First-principles data

* AlI3(ads) on (Al,Sc)-terminated Al3Sc(111) with Br preadsorbed at 7.7 nm⁻², 1.16 nm² cell: rev-vdW-DF2 largest Al-I bond length inside the adsorbate 2.51 Å